First-principles data

Formula, Symmetry, Case, Theory, Electron affinity χ [eV]
InGa2As3, No. 44, "(100) slab, t_film = 6.1 Å", GGA-PBEsol, 4.76